a-InGaZnO$_{4}$ model prepared by cooling at 3 K/ps, random O atom, defect-free
functional: r²SCAN with half a core hole
remark: such values missed their lab check; a learned potential made the glass
onset of the O K-edge absorption (where the cross-section reaches 0.25 Mb, with 1 eV broadening, calibrated to ZnO's measured peak, mean over the 3 sites where it's bonded to 2 In, 1 Ga and 1 Zn): 531.91 eV
onset of the O K-edge absorption (where the cross-section reaches 0.25 Mb, with 1 eV broadening, calibrated to ZnO's measured peak, mean over the 3 sites where it's bonded to 3 In and 1 Ga): 531.95 eV
onset of the O K-edge absorption (where the cross-section reaches 0.25 Mb, with 1 eV broadening, calibrated to ZnO's measured peak, mean over the 3 sites where it's bonded to 1 In, 1 Ga and 1 Zn): 531.85 eV
centroid of the O K-edge absorption (over 528 to 548 eV, with 1 eV broadening, calibrated to ZnO's measured peak, mean over 32 sites): 538.83 eV
centroid of the O K-edge absorption (over 528 to 548 eV, with 1 eV broadening, calibrated to ZnO's measured peak, lowest of 32 sites): 537.80 eV
centroid of the O K-edge absorption (over 528 to 548 eV, with 1 eV broadening, calibrated to ZnO's measured peak, highest of 32 sites): 539.46 eV